Formula; System; Method; Remark; Result
aqueous cleavage of the Si-O bond of Si(OH)F2-OH by OH⁻; 3 further explicit waters, etchant at 1 mol/L, an alternative to the lowest path found, associative path; DLPNO-CCSD(T)/CBS//B3LYP-D4 plus ωB97M-V/SMD solvation; this method missed its lab check; maximum Gibbs energy rise from the reactants or any minimum to a later transition state at 25 °C 81.7 kJ/mol
the aqueous cleavage of the Si-O bond of SiF3-OAs(OH)2 (a cluster model of arsenic-doped oxide) by HF2⁻; 3 further explicit waters, etchant at 1 mol/L, associative path; ωB97M-V/C-PCM//B3LYP-D4; this method missed its lab check; "maximum Gibbs energy rise from the reactants or any minimum to a later transition state at 25 °C 26.4 kJ/mol; log10 of the Eyring rate constant per bond (s⁻¹) at 25 °C and 1 M etchant 8.2"
wet-etch step in which aqueous NH₂OH, reacting through its O, breaks the Ta-O bond of TaO(OH)₂-OTaO(OH)₂ (cluster model for Ta₂O₅); 3 further explicit waters, etchant at 1 mol/L, a path on which the metal first binds the new group; ωB97M-V/SMD//B3LYP-D4; "this method missed its lab check; the metal has fewer neighbors than in many solids, so may react far more easily than its film; the metal may hold too few waters; ωB97M-V's barriers on metals are below measured ones; forms with a further bridge, which can be much lower, were left out"; "maximum Gibbs energy rise from the reactants or any minimum to a later transition state at 25 °C 53.1 kJ/mol; log10 of the Eyring rate constant per bond (s⁻¹) at 25 °C and 1 M etchant 3.5"
Si cluster model Si(SiH₃)F₂-SiH₃ undergoing Si-Si oxidation by aqueous peroxyacetic acid; 3 further explicit waters, etchant at 1 mol/L, multistep oxidation; LC-ωPBE-D3(BJ)/SMD//B3LYP-D4; this method missed its lab check; "maximum Gibbs energy rise from the reactants or any minimum to a later transition state at 25 °C 74.0 kJ/mol; log10 of the Eyring rate constant per bond (s⁻¹) at 25 °C and 1 M etchant -0.2"
breaking of the Si-Sn bond in a cluster model of SiGeSn, SiF₃-SnH₃, on reaction with F⁻ in the aqueous phase; 3 further explicit waters, etchant at 1 mol/L, an alternative to the lowest path found, associative path; PBE0-D3(BJ)/SMD//B3LYP-D4; "this method missed its lab check; rough, as a constrained structure stands in for a saddle"; maximum Gibbs energy rise from the reactants or any minimum to a later transition state at 25 °C 31.6 kJ/mol
Si–N bond rupture upon HF attack on the silicon nitride model compound Si(OH)₃-N(SiH₃)₂ in aqueous media; 3 further explicit waters, etchant at 1 mol/L, associative path; ωB97M-V/SMD//B3LYP-D4; "this method missed its lab check; ωB97M-V's Si-N barriers are far below those from measured etch rates"; "maximum Gibbs energy rise from the reactants or any minimum to a later transition state at 25 °C 61.9 kJ/mol; log10 of the Eyring rate constant per bond (s⁻¹) at 25 °C and 1 M etchant 1.9; log k2 (Eyring, per bond, k2 in M⁻¹ s⁻¹, 25 °C, infinite dilution) 1.9"
Si-Si bond cleavage in Si(OH)₃-SiH₃ (a cluster model of silicon) by HF in aqueous solution; 6 further explicit waters, etchant at 1 mol/L, associative path; PBE0-D3(BJ)/SMD//B3LYP-D4; this method missed its lab check; "maximum Gibbs energy rise from the reactants or any minimum to a later transition state at 25 °C 74.5 kJ/mol; log10 of the Eyring rate constant per bond (s⁻¹) at 25 °C and 1 M etchant -0.3"
the aqueous cleavage of the Ga-N bond of [Ga(OH)3-NH2]⁻ (a cluster model of GaN in an alkali) by HF with H3O⁺; 3 further explicit waters, etchant at 1 mol/L, its parts already together, a path on which the metal first binds the new group; ωB97M-V/C-PCM//B3LYP-D4; "this method missed its lab check; the metal has fewer neighbors than in many solids, so may react far more easily than its film; the metal may hold too few waters; ωB97M-V's barriers on metals are below measured ones"; "maximum Gibbs energy rise from the reactants or any minimum to a later transition state at 25 °C 31.9 kJ/mol; log10 of the Eyring rate constant per bond (s⁻¹) at 25 °C and 1 M preassociated etchant 7.2"
HF attack in water that cleaves the Si–N bond at the Si(OH)-NH corner of a Si₄(NH)₆ cage (a model of silicon nitride with the other corners H-capped); 3 further explicit waters, etchant at 1 mol/L, associative path; ωB97M-V/SMD//B3LYP-D4; "this method missed its lab check; ωB97M-V's Si-N barriers are far below those from measured etch rates"; "maximum Gibbs energy rise from the reactants or any minimum to a later transition state at 25 °C 15.0 kJ/mol; log10 of the Eyring rate constant per bond (s⁻¹) at 25 °C and 1 M etchant 10.2"
Si(CH₃)(OH)₂–OSi(OH)₃ + HF₂⁻(aq) (Si–O cleavage, low-k SiCOH cluster model); 3 further explicit waters, etchant at 1 mol/L, an alternative to the lowest path found, associative path; ωB97M-V/C-PCM//B3LYP-D4; this method missed its lab check; maximum Gibbs energy rise from the reactants or any minimum to a later transition state at 25 °C 50.8 kJ/mol
aqueous-phase Si-N cleavage by HF + HCl in Si(NH₂)₃-NH₂ (SiN cluster model); 3 further explicit waters, etchant at 1 mol/L, its parts already together, an alternative to the lowest path found, associative path; ωB97M-V/C-PCM//B3LYP-D4; "this method missed its lab check; ωB97M-V's Si-N barriers are far below those from measured etch rates"; maximum Gibbs energy rise from the reactants or any minimum to a later transition state at 25 °C 39.8 kJ/mol
combined attack of HF(aq) and H₃O⁺(aq) that cleaves the Si–N bond in silicon nitride modeled as the cluster Si(NH₂)₃-N(SiH₃)₂; 3 further explicit waters, etchant at 1 mol/L, its parts already together, associative path; DLPNO-CCSD(T)/CBS//B3LYP-D4 plus ωB97M-V/SMD solvation; "this method missed its lab check; probably overstates the barrier, as another protonated group would leave first; ωB97M-V's Si-N barriers are far below those from measured etch rates"; "maximum Gibbs energy rise from the reactants or any minimum to a later transition state at 25 °C 89.4 kJ/mol; log10 of the Eyring rate constant per bond (s⁻¹) at 25 °C and 1 M preassociated etchant -2.9"